| formula | symmetry | system | method | remark | energy relative to the P3m1 order with 40% unlike pairs [meV/atom] |
|---|---|---|---|---|---|
| C4 Mo1 Si2 Zr1 | P3m1 | P3m1 ordering, 30% unlike pairs | AM05 | doubtful: it includes the strain energy of another functional's geometry | -49.07 |
| C4 Hf2 Mo1 Si1 | P3m1 | P3m1 ordering, 30% unlike pairs | HSE | doubtful: it includes the strain energy of another functional's geometry | 10.33 |